Calculated properties

Compound  Symmetry  Theory  Remark  net magnetic moment μ [Bohr magnetons per atom]
monoclinic V3P2O8  P21/c, monoclinic  hybrid DFT (HSE06)  -  0.00
cubic Nb6SbTe  Pm-3, cubic  DFT (r2SCAN)  -  0.00
monoclinic AuCu2O4  C2/c, monoclinic  r2SCAN+U+rVV10  -  0.00
monoclinic GaSe  C2/m, monoclinic  vdW-DF-cx  -  0.00
NiMn3Mo2N6  P-3m1  DFT (r2SCAN)  -  0.00
Bi12ZnO20  I23  DFT (r2SCAN)  the magnetic order is undecided  0.05
tetragonal Zr2HfN4  I-42d, tetragonal  DFT (r2SCAN)  -  0.00
HfGe2Se2  P4/nmm  r2SCAN+rVV10  -  0.00